- solid Ni(thd)2(tmeda), molecular crystal, space group P21/c, 4 formula units per primitive cell: rev-vdW-DF2 mean distance between bonded nickel and oxygen atoms 2.010 Å, mean distance between bonded nickel and nitrogen atoms 2.174 Å, shortest intermolecular hydrogen–hydrogen contact distance 2.21 Å, smallest intermolecular C–H separation 2.85 Å, shortest intermolecular carbon–carbon contact distance 3.50 Å